First-principles data

an As dangling bond (backed by two Ga and one In) near the interface of Al2O3 on In0.5Ga0.5As(110) (1.1 Å into the In0.5Ga0.5As from interface 2, the lower (110) face of In0.5Ga0.5As against Al2O3, total charge 0, reaction: As-H + H2O → As-OH + H2) was studied in RPBE (remark: one path at one site in one model; an end point may not be fully relaxed; the path dips below its start; not checked against measurements), where its ΔE_IS relative to a lone neutral passivated DB and H2O gas equals 0.60 eV.